Calculated properties

| Crystal | Case | Method | Remark | Result |
|---|---|---|---|---|
| wurtzite AlN alloyed with Ca and Ge at 12.5% and 12.5% of the cation sites, respectively | zero external stress, random alloy modelled by one Al₃₆Ca₆Ge₆N₄₈ SQS, no domain walls | DFT (PBEsol) | not checked against measurements | e33 1.41 C/m²; e31 -0.56 C/m²; e15 -0.38 C/m²; effective thin-film piezoelectric coefficient e31,f -1.06 C/m² |
| Pu2C3-type Y₂C₃ | cell and coordinates from the r²SCAN meta-GGA | PBEsol + Boltzmann transport with a constant mean free path | the same calculation in r2SCAN missed its lab check | Hall carrier density at 295 K from the absolute value of the average Hall coefficient 0.528 ×10²² cm⁻³; Hall mobility per nm of mean free path at 295 K 2.37 cm²/(V s) |